formula & space group & theory & magnetization M [Bohr magnetons per atom] \\
\hline
LuBeAlO$_{4}$ & #62 & PBEsol & 0.00 \\